compound, space group, case, method, displacement d_max of the most displaced host atom [Å]
Pd7ZnAs2Te2, I4/mmm, "neutral Pd vacancy (10-fold site), 24-atom cell", r²SCAN, 0.149
InRu3Zr2, P4/mmm, "C_{i} (q = 0), 24-atom simulation cell", r²SCAN, 0.209
AlAsIn2Sb2, I-4m2, "In_{i} (q = 0), 30-atom simulation cell", r²SCAN, 0.322
Ga3AlNP3, P3m1, "neutral Ga interstitial, 32-atom cell", r²SCAN, 1.075
BeBr3Cs, R3m, "Cu_{i} (q = 0), 35-atom simulation cell", PBEsol, 0.661
Cd4HgZnTe6, Cm, "neutral H interstitial, 36-atom cell", r²SCAN, 0.514
CaIn12La3, P4/mmm, "In_{i} (q = 0), 32-atom simulation cell", r²SCAN, 1.188
MnO6SnY2, R3, "H_{i} (q = 0), 40-atom simulation cell", r²SCAN, 0.739
P5ScY4, I4/m, "Li_{i} (q = 0), 30-atom simulation cell", r²SCAN, 0.223
SrRhCoO6, P312, "neutral Rh interstitial, 27-atom cell", r²SCAN, 0.335
GeO5Sr3, P-43m, "O_{i} (q = 0), 36-atom simulation cell", HSE06, 0.138
BiMgO3, R-3, "H_{i} (q = 0), 70-atom simulation cell", r²SCAN, 0.655
Ga6Al2N5P3, Pm, "neutral Ga vacancy (site 6 of 6), 32-atom cell", r²SCAN, 0.534
Ca3Ag2Al9, C2/m, "neutral Ca interstitial, 28-atom cell", r²SCAN, 2.936
Au3BaSi, C2/m, "Si_{Au} (q = 0) (8-fold site), 30-atom simulation cell", r²SCAN, 0.312
Cu6ZnGa, P-6m2, "neutral H interstitial, 24-atom cell", r²SCAN, 0.134
CsCuSe4, P212121, "Ar_{i} (q = 0), 48-atom simulation cell", r²SCAN, 0.483
SrMg2WN4, Pmn21, "neutral Mg interstitial, 32-atom cell", r²SCAN, 0.766
Al7P3As4, P1, "neutral H interstitial, 28-atom cell", r²SCAN, 0.391
cubic barium stannate, -, "Cu_{i} (q = 0), 40-atom simulation cell", r²SCAN, 0.383
BaIrZr, P4/nmm, "Zr_{i} (q = 0), 24-atom simulation cell", r²SCAN, 0.408
SiSr4Zn3, Pmm2, "H_{i} (q = 0), 32-atom simulation cell", r²SCAN, 0.186
URhGa, P-62m, "neutral U interstitial, 27-atom cell", PBEsol, 1.315
O6ScSr2Ti, C2/m, "O_{i} (q = 0), 30-atom simulation cell", r²SCAN, 0.387